Computed values

hydroxylated wurtzite ZnO(0001), with 5.6 bridging OH per nm², reaction O-H* + In(NMe2)3 → O-In(NMe2)2* + HNMe2 (first ligand exchange), 1.08 nm² cell by r²SCAN+rVV10 (remark: a more strongly bound state lies off this path; the polar slab has an unscreened field) → zero-point energy correction to the activation energy from the adsorbed state -0.10 eV, zero-point correction to E_ads before reaction 0.06 eV
amorphous In-Zn mixed oxide with a molar In-to-Zn ratio of 2:1, O atom (bonded to 3 In and 1 Zn; 2.42 Å from the defect) at an O vacancy with one H 4.4 Å away (charge -1; as H on metal; the missing O was bonded to 2 In and 2 Zn; the metals nearest to the vacant site are In at 1.8 Å, In at 2.0 Å, Zn at 2.2 Å, Zn at 3.2 Å and In at 3.5 Å) by LAK on r²SCAN geometries (remark: such values missed their lab check; a learned potential made the glass; the structure isn't a minimum in HSE06; it may ionize in a larger cell; metals trap two of the electrons, and in HSE06 such forms are almost never as stable as charge +1) → ¹⁷O quadrupolar coupling constant C_Q 3.86 MHz
C-type La2O3, bromine atom occupying an oxygen lattice site, Δμ_i = 0 for all elements, relative to the elemental phases by HSE06 (remark: not checked against measurements) → formation energy (E_F = E_g/2) 2.74 eV, thermodynamically stable charge state at E_F = E_VBM + E_g/2 1 e, formation energy at the VBM for charge state +1 0.27 eV
amorphous oxide with a metal composition of In:Ga:Zn = 10:1:1, O atom (bonded to 3 In; 3.44 Å from the defect) at an O vacancy (charge 0; the missing O was bonded to 4 In; nearest metals In at 1.8 Å, In at 2.0 Å, In at 2.4 Å, In at 2.7 Å and In at 3.9 Å) by LAK on r²SCAN geometries (remark: such values missed their lab check; a learned potential made the glass) → ¹⁷O quadrupolar coupling constant C_Q 3.49 MHz
theta-TaN in P-6m2, Re migration by the vacancy mechanism, path: the lowest for long-range travel within one plane, on Ta's site, paired with a vacancy of Ta by RPBE (remark: a rival form or path lies close; not checked against measurements) → lowest principal value of the elastic dipole difference, saddle point minus orientation-averaged ground state (positive = expansive) 7.5 eV, middle eigenvalue of ΔP = P_saddle − ⟨P_ground state⟩, with ⟨ ⟩ the average over orientations (positive for lattice expansion) 10.0 eV, ΔP_max, largest principal elastic dipole of the transition state after subtracting the orientation-averaged ground-state dipole (positive for dilatation of the crystal) 20.0 eV
amorphous Ga-Zn mixed oxide with a molar Ga-to-Zn ratio of 1:1, Zn atom (bonded to 4 O; 3.85 Å from the defect) at an O vacancy holding two H (charge +2; as one H on metal and a hydroxyl; the missing O was bonded to 2 Ga and 1 Zn; nearest metals Ga at 1.9 Å, Ga at 1.9 Å, Ga at 3.5 Å, Zn at 3.8 Å and Ga at 3.8 Å) by r²SCAN (remark: such values missed their lab check; a learned potential made the glass; includes a lasting rearrangement of the glass) → C_Q (e²qQ/h) of ⁶⁷Zn 25.3 MHz, EFG tensor asymmetry 0.59
bare Al(100) following iodine adsorption, 6.3 × 10¹⁴ cm⁻² I added, simulation cell with a 1.27 nm² cross-section parallel to the surface by r²SCAN+rVV10 (remark: a rebuilt layer, which a real surface needn't reach) → Q_Bader (mean, before modification) of surface Al that ends up bonded to 1 added I 0.00 e, Q_Bader (mean, after modification) of surface Al bonded to 1 added I 0.39 e, d_bb(Al–Al), mean over intact back bonds, before modification, surface Al bonded to 1 added I 2.842 Å, mean interatomic distance along intact Al–Al back bonds in the modified surface, for surface Al binding 1 added I 2.879 Å
adsorbate-free m-WO3(001), etch step SOCl2(g) → 2 Cl (each on 1 W) + SO (on 1 O) (SOCl2 breaking its S-Cl bond), simulation cell with a 1.08 nm² cross-section parallel to the surface by HSE06-D3(BJ)//r²SCAN+rVV10 (remark: not checked against measurements) → initial-state adsorption energy E_ads (negative values indicate binding) -0.67 eV, E(product) − E(separated reactants) -0.20 eV
gaseous InMe(CF3), name: methyl(trifluoromethyl)indium by G0W0@ωB97X-D3(BJ)//ωB97X-D3(BJ) (remark: not checked against measurements) → BE of occupied level 1 (levels counted from the highest, degeneracies grouped) 8.0 eV, BE of occupied level 2 (levels counted from the highest, degeneracies grouped) 9.7 eV, BE of occupied level 3 (levels counted from the highest, degeneracies grouped) 10.4 eV, BE of occupied level 4 (levels counted from the highest, degeneracies grouped) 12.6 eV, BE of occupied level 5 (levels counted from the highest, degeneracies grouped) 13.3 eV, BE of occupied level 6 (levels counted from the highest, degeneracies grouped) 14.4 eV
zinc-blende CdTe in F-43m, Cu migration by the interstitial mechanism, path: the lowest for long-range travel, charge +1 by HSE06 (remark: a rival form or path lies close; not checked against measurements) → lowest principal value of the elastic dipole difference, saddle point minus orientation-averaged ground state (positive = expansive) -2.0 eV, middle eigenvalue of ΔP = P_saddle − ⟨P_ground state⟩, with ⟨ ⟩ the average over orientations (positive for lattice expansion) -1.9 eV, ΔP_max, largest principal elastic dipole of the transition state after subtracting the orientation-averaged ground-state dipole (positive for dilatation of the crystal) 0.8 eV
Si2Cl6* scission to SiCl2SiCl3* + Cl* on Si-terminated PtSi (011) (axis convention b < a < c) precovered by 15.8 Si nm⁻², 1.58 nm² of surface per periodic cell by harmonic transition-state theory on r²SCAN+rVV10//rev-vdW-DF2 (remark: the same calculation in rev-vdW-DF2 missed its lab check on clean surfaces' barriers; the search may have missed a lower arrangement of the layer; DFT didn't follow the whole path; may be too fast, as any rise to the separated fragments isn't counted) → log10 k_fwd (s⁻¹) at 200 °C 6.2, log10 k_fwd (s⁻¹) at 300 °C 7.3, log10 k_fwd (s⁻¹) at 400 °C 8.0, log10 of the fraction of gas-phase collisions with the surface that lead to reaction at 300 °C -4.9
elementary step HCHO* ⟶ CH2* + O* on a Rh(111) surface precovered with hexafluoroacetylacetonate at 1.3 nm⁻², 1.57 nm² cell, hfac: hexafluoroacetylacetonate by RPBE//rev-vdW-DF2 (remark: the clean surface's cell may differ in width) → E_TS(covered) − E_TS(clean), both relative to the gas phase -0.01 eV
bixbyite In2O3, tin atom occupying an indium lattice site paired with a zinc atom occupying an indium lattice site, charge +1, spin 1/2, on the In site with 6 O at a mean 2.19 Å and the In site with 6 O at a mean 2.19 Å, about C1 symmetry, nucleus: In with 6 O at 2.15 to 2.27 Å, 2.27 Å from the atom with the most spin by HSE06 (remark: a lower, rearranged state exists; the isotropic part lacks core polarization) → Fermi contact hyperfine parameter a of ¹¹⁵In -57.5 MHz, ¹¹⁵In anisotropic HF coupling A_aniso (A∥ = A_iso + 2A_aniso) -1.87 MHz
PtAl2 in Fm-3m, free-standing 0.49 nm thick (100) film, 3 atomic layers, both faces Al-terminated, 300 K, current along [011] by PBEsol + non-self-consistent spin-orbit coupling on rescaled r²SCAN geometries (remark: not checked against measurements) → G_ball/W (ΔE_F = -0.2 eV) 4.42 G₀/nm, G_ball/W (ΔE_F = -0.1 eV) 4.51 G₀/nm, G_ball/W (ΔE_F = +0.1 eV) 4.38 G₀/nm, G_ball/W (ΔE_F = +0.2 eV) 4.22 G₀/nm
reaction ScCl3* + Si* → ScCl2* + SiCl* on Sc/Si-terminated ScSi(010) (axes c < a < b) by r²SCAN+rVV10//rev-vdW-DF2 (remark: this method puts whole depositions too far uphill; a bond is so stretched that an adsorbate may be little more than its pieces) → reaction energy with each species adsorbed separately 1.94 eV
O vacancy in the interfacial region of orthorhombic Hf0.5Zr0.5O2(100) on amorphous SiO2, 5.0 Å into the amorphous SiO2 from interface 1, total charge 0, reaction: Si-Si + HF → Si-F + H-Si by r²SCAN (remark: one path at one site in one model; may include a change elsewhere in the stack; only H's modes are counted; not checked against measurements) → ΔZPE of the forward barrier for H -0.147 eV, zero-point energy contribution to the forward reaction barrier for deuterium -0.104 eV, ΔZPE of the reverse barrier with hydrogen -0.106 eV, ΔZPE of the reverse barrier with deuterium -0.075 eV, ZPE(final state) − ZPE(initial state), H isotope -0.041 eV, ΔE_ZPE (reaction, D) -0.029 eV
the gas-phase protolysis MoO2(OH)Cl + H2O → MoO2(OH)2 + HCl by r²SCAN-D4//ωB97X-D3(BJ) (remark: the same calculation in ωB97M-V missed its lab check on activation energies) → enthalpy of activation at 298 K (singlet pathway, from separated reactants) 29.5 kJ mol⁻¹
amorphous In-Zn mixed oxide with a molar In-to-Zn ratio of 1:1, O atom (bonded to 2 In and 2 Zn; 3.21 Å from the defect) at an O vacancy (charge +2; the missing O was bonded to 4 In; nearest metals In at 2.6 Å, In at 2.7 Å, In at 2.7 Å, In at 2.8 Å and Zn at 3.4 Å) by HSE06 on r²SCAN geometries (remark: such values missed their lab check; a learned potential made the glass; includes a lasting rearrangement of the glass) → ¹⁷O quadrupolar coupling constant C_Q -2.64 MHz
amorphous In-Ga-Zn oxide (In:Ga:Zn = 3:2:1), O atom (bonded to 2 In and 2 Ga; 3.94 Å from the defect) at interstitial H (charge -1; as H on metal; nearest metals Ga at 1.7 Å, Ga at 1.9 Å, Ga at 2.8 Å, Ga at 2.9 Å and In at 3.3 Å) by LAK on r²SCAN geometries (remark: such values missed their lab check; a learned potential made the glass; usually not the lowest form at this charge) → ¹⁷O quadrupolar coupling constant C_Q 0.96 MHz
wurtzite AlN in P63mc, hexagonal, carbon atom occupying a nitrogen lattice site paired with a carbon atom occupying a nitrogen lattice site, charge +4, Cs symmetry, local vibrational mode: the only one, mainly a stretch of C-C by PBEsol at r²SCAN's lattice → ω_harm 1743 cm⁻¹
zinc-blende GaAs in F-43m, cubic, tungsten interstitial, charge +1, spin 1/2, about C3v symmetry, nucleus: W with 4 Ga at 2.57 to 2.74 Å and 6 As at 2.78 to 2.89 Å, part of the defect and with the most spin by DD-PBE0 on HSE06 geometries (remark: transition-metal guests' couplings missed their lab check; much of the isotropic part may be the PAW potential's error; the PAW potential made test molecules' isotropic parts too large; the orbital term is left out, and may be large; the isotropic part lacks core polarization) → isotropic hyperfine parameter a for ¹⁸³W -62.1 MHz
RuSi in Pm-3m, cubic, vacancy-mediated migration of iridium, Si-site species + V_Si pair, chemical-potential range cut off by elemental precipitation or spontaneous vacancies, stability against other compounds not imposed by PBEsol on r²SCAN geometries (remark: the same calculation in r2SCAN missed its lab check; an upper bound; diffusion in real samples may be far faster) → activation energy for diffusion including vacancy formation in the ruthenium-rich limit 1.72 eV, activation energy for diffusion including vacancy formation in the silicon-rich limit 2.64 eV
CH3O on CO/Ir(111) at a precoverage of 3.9 CO/nm², 1.03 nm² of surface per periodic cell by RPBE//rev-vdW-DF2 (remark: the same calculation in rev-vdW-DF2 missed its lab check on clean surfaces) → E_form (ref. CH4(g), H2O(g), H2(g)) 2.20 eV, change in adsorption energy relative to the clean surface (positive = weaker binding) 0.21 eV
H-covered Ge(111) with one adatom bound to each topmost Ge, etch step (*Ge)3GeCl + HCl(g) → (*Ge)2GeCl2 + *GeH (HCl breaking the Ge-Ge back bond), computational cell spanning 1.25 nm² in the surface plane by r²SCAN+rVV10 → ZPE correction to the activation energy from the adsorbed state -0.07 eV, change in zero-point energy from the separated reactants to the transition state -0.03 eV, ΔZPE for reactant adsorption 0.03 eV, ZPE(product) − ZPE(separated reactants) 0.05 eV